Computed values

| Crystal | Symmetry | Case | Method | Remark | Result |
|---|---|---|---|---|---|
| barium silver gold oxide (Ba<sub>2</sub>AgAuO<sub>4</sub>) | P4/mmm | - | PBEsol | - | average DOS within approximately ±0.4 eV of the Fermi level 0.617 states/eV per atom |
| lithium osmium chloride (Li<sub>2</sub>OsCl<sub>6</sub>) | R-3 | substitutional Al impurity at the Os site, site fraction 1/4 | r²SCAN | - | average DOS within approximately ±0.4 eV of the Fermi level 0.194 states/eV per atom; spin polarization near the Fermi level -98.44 %; total spin moment m<sub>s</sub> of the cell 7 Bohr magnetons; max. atomic spin moment m<sub>s</sub> 1.488 Bohr magnetons |
| D022 VAl<sub>3</sub> | - | substitutional As impurity at the vanadium site, site fraction 1/9 | r²SCAN+SOC | - | average DOS within approximately ±0.4 eV of the Fermi level 0.311 states/eV per atom |
| Fe7InN2 | Fm-3m | C substituting for N, 1 in 8 | r²SCAN | - | average DOS within approximately ±0.4 eV of the Fermi level 0.653 states/eV per atom; spin polarization near the Fermi level -72.52 %; total spin moment m<sub>s</sub> of the cell 70.4 Bohr magnetons; max. atomic spin moment m<sub>s</sub> 3.182 Bohr magnetons |
| Sc<sub>4</sub>RuPd<sub>3</sub> intermetallic | P4/mmm | substitutional Ni impurity at the Ru site, site fraction 1/4 | vdW-DF2 | - | average DOS within approximately ±0.4 eV of the Fermi level 0.656 states/eV per atom |
| Ag<sub>4</sub>Al<sub>7</sub> intermetallic | P1 | - | r²SCAN+rVV10 | - | average DOS within approximately ±0.4 eV of the Fermi level 0.301 states/eV per atom |
| Ti<sub>3</sub>Ru<sub>2</sub> intermetallic | P4/mmm | - | HSE06 | - | average DOS within approximately ±0.4 eV of the Fermi level 0.401 states/eV per atom |
| BaMnAl<sub>3</sub> intermetallic | Pm-3m | substitutional La impurity at the Ba site, site fraction 1/8 | r²SCAN | doubtful | average DOS within approximately ±0.4 eV of the Fermi level 0.334 states/eV per atom |